Formula  Space group  Theory  Remark  Result
Pd2IrMg8  Immm, No. 71  r2SCAN meta-GGA  -  states at Fermi level with spin-orbit coupling 0.35 per eV per atom
KMnCmWO6  P21, No. 4  r²SCAN+U  -  electron density of states mass 2.0 m_e; effective density of conduction states at 300 K 6.9e+19 per cm³; distance to the next conduction band of its spin 0.15 eV; hole mass 3.1 m_e; hole density of states mass 6.8 m_e; effective density of valence states at 300 K 4.5e+20 per cm³
ordered Cu2In0.5Al0.5  F-43m, No. 216  r2SCAN meta-GGA  metallic, and in good metals electrons carry most of the heat  bulk over shear modulus 2.12; longitudinal sound speed 5.18 km/s; transverse sound speed 2.79 km/s; mean sound speed 3.12 km/s; Debye temperature 388 K; minimum lattice thermal conductivity 1.0 W/(m K)
Hg2Ce  P6/mmm, No. 191  r2SCAN meta-GGA  -  nearest neighbours (Hg–Hg) 2.92 Å; nearest neighbours (Ce–Hg) 3.38 Å
BaMg2AgAu4  R-3m  r2SCAN meta-GGA  -  reflectance (450 nm) 69 %; reflectance (550 nm) 71 %; reflectance (633 nm) 70 %; reflectance (650 nm) 71 %
SnNiSe4  C2/m, No. 12  r²SCAN+rVV10  -  plasma frequency 1.02 eV; rms Fermi velocity 2.95 ×10⁵ m/s; resistivity times mean free path 166 ×10⁻¹⁶ Ω m²; lowest plasma frequency 0.85 eV; highest plasma frequency 1.24 eV; resistivity times mean free path along best axis 122 ×10⁻¹⁶ Ω m²
Sn2In3Mg2  P-1, No. 2  r2SCAN meta-GGA  -  elastic constant (C11) 54.8 GPa; elastic constant (C12) 41.2 GPa; elastic constant (C13) 42.6 GPa; elastic constant (C22) 60.2 GPa; elastic constant (C23) 37.5 GPa; elastic constant (C33) 56.7 GPa
C15H16N4O  P-1, No. 2  r²SCAN + SOC  -  valence spin splitting 0.00 meV; valence spin splitting coefficient α 0.00 eV Å; conduction spin splitting 0.00 meV; conduction spin splitting coefficient α 0.00 eV Å
Co4HfB4  P42/n, No. 86  r2SCAN meta-GGA  -  log moment slope with log volume 4.24; hydrostatic bulk modulus 256 GPa
CuTi2Ge2  C2/m, No. 12  r2SCAN meta-GGA  -  electrons per atom (filled shells, Ge 4p) 3.2; band centre from the Fermi level (filled shells, Ge 4p) -3.71 eV
La2SI2  R-3m, No. 166  r²SCAN+rVV10  -  field gradient Vzz (La) -0.01 ×10²¹ V/m²; field gradient Vzz (S) 0.11 ×10²¹ V/m²; field gradient's asymmetry (S) 0.00; quadrupole coupling size (S) 0.184 MHz; highest NQR line (S) 0.092 MHz; field gradient Vzz (I) 3.13 ×10²¹ V/m²
Sc6AgIn3  P21/m  r2SCAN meta-GGA  -  net moment 0.00 μB per atom
Li2EuGeS4  I-42m  r2SCAN meta-GGA  -  bulk over shear modulus 1.70; longitudinal sound speed 4.67 km/s; transverse sound speed 2.68 km/s; mean sound speed 2.98 km/s; Debye temperature 324 K; minimum lattice thermal conductivity 0.74 W/(m K)
Mo2TbSbO9  C2/c, No. 15  r²SCAN shifted to the HSE06 gap  -  refractive index at 589 nm (at 60° from c) 2.08; refractive index at 589 nm (along b) 2.09; refractive index at 589 nm (at 26° from a) 2.12
CdLiSbF6  P312, No. 149  r²SCAN shifted to the HSE06 gap  -  onset of direct absorption at 1 per μm 4.89 eV; calculated onset above band gap 0.36 eV; onset of direct absorption at 10 per μm 5.02 eV; direct absorption at 589 nm 0.00 per μm; efficiency of an ideal solar cell 0.5 μm thick by direct absorption 0.0 %
GaMg2CuS4  I-42m, No. 121  r²SCAN shifted to the HSE06 gap  -  refractive index at long wavelengths 2.22; electronic permittivity 4.92; refractive index at 589 nm 2.32; birefringence at long wavelengths 0.063; birefringence at 589 nm 0.086; Abbe number 14
Ni2HfMg  P4/mmm, No. 123  r2SCAN meta-GGA  -  wavelength (dip in reflectance) 410 nm; reflectance (dip in reflectance) 39 %
Nb3In2Cl9  C2/m, No. 12  r2SCAN meta-GGA  -  elastic constant (C46) -0.6 GPa
C12H8O4  P-1, No. 2  r²SCAN+rVV10  -  elastic constant (C11) 20.1 GPa; elastic constant (C12) 11.9 GPa; elastic constant (C13) 16.2 GPa; elastic constant (C22) 30.8 GPa; elastic constant (C23) 52.5 GPa; elastic constant (C33) 130 GPa
Ba2ZrTe4  P21/m  r²SCAN+rVV10 shifted to the HSE06 gap  -  refractive index at long wavelengths 2.62; electronic permittivity 6.86; refractive index at 589 nm 3.08; birefringence at long wavelengths 0.036; birefringence at 589 nm 0.262; onset of direct absorption at 1 per μm 2.13 eV
ZrSr2Te4  Pbam, No. 55  r²SCAN+rVV10 shifted to the HSE06 gap  -  refractive index at 589 nm (along a) 3.56; refractive index at 589 nm (along b) 4.19; refractive index at 589 nm (along c) 3.47
Ir2ZrScCa  I-4m2, No. 119  r2SCAN meta-GGA  -  plasma frequency 3.77 eV; rms Fermi velocity 4.92 ×10⁵ m/s; resistivity times mean free path 17.6 ×10⁻¹⁶ Ω m²; lowest plasma frequency 3.02 eV; highest plasma frequency 4.94 eV; resistivity times mean free path along best axis 10.3 ×10⁻¹⁶ Ω m²
YLaC  P3m1, No. 156  r²SCAN+rVV10  -  states at the Fermi level 0.69 per eV per atom
Ga2Rh3Cr  P-3m1, No. 164  r2SCAN meta-GGA  -  net moment 0.00 μB per atom